When an In atom (bonded to 6 O; 3.96 Å from the defect) at interstitial H (charge -1; as a hydroxyl; nearest metals Ga at 2.3 Å, In at 2.8 Å, In at 2.9 Å, In at 3.2 Å and In at 3.3 Å) in amorphous InGaZnO4 is calculated with HSE06 on r2SCAN geometries (remark: such values missed their lab check, which had only other elements; a learned potential made the glass; it may ionize in a larger cell; metals trap two of the electrons, and in HSE06 such forms are almost never as stable as charge +1), the C_Q(¹¹⁵In) is 140 MHz.